Simulation summary

compound & symmetry & theory & average volume per atom [Å³/atom] \\
\hline
Pd12Cu3Sn & P4/mmm & DFT (r2SCAN) & 14.6 \\
Ba6Sr2Ni & Fm-3m & DFT (r2SCAN) & 57.4 \\